Compound & Space group & System & Theory & Remark & Result \\
\hline
tetragonal ordered Ge0.1Si0.9 & I-4m2, No. 119 & - & GFN1-xTB (tight binding) & - & single-crystal elastic constant C13 61.35 GPa; single-crystal elastic constant C33 125.8 GPa; single-crystal elastic constant C44 55.60 GPa \\
trigonal Se4 Sn1 V1 & P-3m1, No. 164 & ferromagnetic & PBE+D3(BJ) & - & atomic volume 22.4 Å3/atom \\
cubic Au2 Li1 Mn1 & Fm-3m, No. 225 & at 2 gigapascals & RPBE & - & atomic volume 16.2 Å3/atom \\
SnSi2CGe2 & P3m1 & at 5 GPa & SevenNet-l3i5 (machine-learned potential) & doubtful: it relaxed to a cell whose proportions differ from the given one's by over 8% & atomic volume 18.4 Å3/atom \\
tetragonal Cs2 I6 Pb1 Sn1 & P4/mmm, No. 123 & - & MACE-MPA-0 (machine-learned potential) & - & formation enthalpy -1.13 eV per atom \\
orthorhombic O6 Sn1 Sr2 Ti1 & Amm2, No. 38 & - & GGA-PBEsol & - & density 5.739 g/cm3; average nearest-neighbor distance ⟨dNN⟩ 2.091 Å; unit cell dimension a 7.923 Å; unit-cell parameter b 5.646 Å; lattice parameter c 5.664 Å; mean Sr-site bond distance (CN = 12) 2.820 Å \\
trigonal Cl3 K2 Na1 & P-3m1, No. 164 & P-3m1-ordered, unlike-pair fraction 17% & GGA-PBE & - & relative energy vs. the P-3m1 ordering with 33% heteroatomic pairs -0.109 meV per atom \\
rhombohedral Cu5 Ni2 & R-3m, No. 166 & ε_biax = -1.2% in the (0001) plane & LDA & - & unit cell dimension a 2.434 Å; lattice parameter c 42.84 Å; density 9.861 g/cm3; average nearest-neighbor distance ⟨dNN⟩ 2.434 Å; shortest Cu–neighbor distance in the first coordination shell 2.434 Å; maximum distance from Cu to its first-shell neighbors 2.504 Å \\